formula  system  theory  remark  solution energy (taking up rock-salt SrO and giving off monoclinic ZrO2) [eV per Sr]
unsupported 6-cation-layer ZrO2 (101) slab cleaved from the tetragonal P42/nmc phase  indexed on a 3.6 × 3.6 × 5.2 Å cell, with 2 H2O taken up on each face, doped with 1 Sr for Zr and 1 O vacancy per 45 Å² cell, dopants in the middle layers  r²SCAN+rVV10  not checked against measurements; includes a rearrangement of a face  0.575